First-principles data

Formula; Space group; System; Theory; Remark; Result; expt.
monoclinic LaLuCu2O5; Cm, #8; -; PBEsol; -; volume 12.7 Å^3/atom; -
TaNi2Al; Fm-3m; (110) surface, 6.3 Å film; HSE06; -; computed band gap 0.00 eV; bulk TaNi2Al (Heusler, Fm-3m): band gap = 0 eV (a metal, no gap)
rhombohedral Ti2TaNbC3(11-20); R3m, #160; thickness t = 7.7 Å; r2SCAN+SOC; -; N(E) within ~0.2 eV of EF 0.483 states/eV per atom; -
tetragonal AgCu5; P4/mmm, #123; -; PBEsol; -; lowest zone-centre optic mode frequency (negative when imaginary) 81.07 1/cm; -
rhombohedral Pt2PdGe4(11-20); R-3m, #166; thickness t = 6.0 Å; MS-PBEl; doubtful: it includes the strain energy of another functional's geometry; surface energy σ 0.96 J/m^2; -
monoclinic ZrFe10Si2; C2/m, #12; N_i× defect, 26-atom supercell, elemental reference states; PET-OMat-S (machine-learned potential); -; formation enthalpy 0.14 eV; -
Ga2SeS; R3m; sheet, 2 layers; SevenNet-l3i5+D3(BJ) (machine-learned potential); -; energy of cleavage 0.31 J/m^2; -
orthorhombic V5Au(100); Cmmm, #65; thickness t = 8.7 Å; HSE06; doubtful: it includes the strain energy of another functional's geometry; surface energy σ 2.57 J/m^2; -
trigonal platinum monoboride; P-3m1, #164; -; MGGAC; -; N(E) within ~0.2 eV of EF 0.084 states/eV per atom; -
Sn3SiO8; Immm; -; rigid-ion Morse (force field); -; K0 226 GPa; -
cubic AuSb; Fm-3m, #225; Sb_Au× defect, 32-site supercell; HSE06; doubtful; N(E) within ~0.4 eV of EF 0.436 states/eV per atom; -
tetragonal In2AlAs2Sb(100); I-4m2, #119; thickness t = 4.3 Å; PBEsol; -; surface energy σ 0.48 J/m^2; -
monoclinic In4SnO8; C2/m, #12; V_O× defect (next to 4 In), 26-site supercell; r2SCAN; -; "mean outward relaxation of the nearest neighbours around the defect -0.077 Å; maximum host-atom displacement 0.515 Å"; -
monoclinic Sc3HfO; Cm, #8; -; PBEsol; -; K0 94 GPa; -
tetragonal ordered PdGe0.5Si0.5; P4mm, #99; -; PET-MAD-S 1.6 (machine-learned potential); -; "polycrystalline shear modulus in the Voigt-Reuss-Hill approximation 44.87 GPa; VRH Young's modulus 120.4 GPa; c11 146.0 GPa; c12 115.0 GPa; c13 91.70 GPa; c33 272.7 GPa"; -
tetragonal Fe2Pt(001); I4_1/amd, #141; thickness t = 11.3 Å; EV93; -; net magnetic moment μ 2.04 μB/atom; -